DFT results

HfNb₂Cu [P4/mmm, no. 123]; RPA@PBEsol (remark: doubtful: it includes the strain energy of another functional's geometry); ΔHf 0.11 eV atom⁻¹
CsMnFeCl₆ [P312, no. 149]; HSE06 (remark: not the ground state); ΔHf -1.55 eV atom⁻¹